Simulation summary

Crystal & System & Theory & Remark & Result \\
\hline
Ge(100)-p(2×2) (clean, buckled dimers) & band of the Hf-Cl stretch of Cl bonded to Ge and Hf (one mode per cell) at the reacting site after the step HfCl4 → HfCl3* + Cl*, 1.3 nm² surface cell & rev-vdW-DF2 & the product may have lower forms & ν̃_harm 298 cm-1 \\
atomic Ni adsorbed on Al/Ni-terminated NiAl(110) precovered with 4.3 CN per nm² & supercell area of 0.94 nm² & rev-vdW-DF2 & the search may have missed a lower arrangement of the layer & d$_{min}$(Ni–Al), adsorbate Ni to surface Al 2.37 Å; d$_{min}$(Ni_ads-Ni_surf) 2.76 Å \\
amorphous multicomponent oxide with In, Ga and Zn cations in a mole ratio of 2:1:1 & In atom (bonded to 5 O at 2.04 to 2.19 Å), defect-free, melt-quenched sample 5 & r²SCAN with semicore states & such values missed their lab check, which had only other elements; a learned potential made the glass & C_Q(¹¹⁵In) 291 MHz \\
amorphous In-Ga oxide (In:Ga = 3:1) & Ga atom (bonded to 4 O at 1.81 to 1.88 Å), defect-free, quenched sample 2 & LAK on r²SCAN geometries & such values missed their lab check; a learned potential made the glass & C_Q (e²qQ/h) of ⁷¹Ga 18.4 MHz \\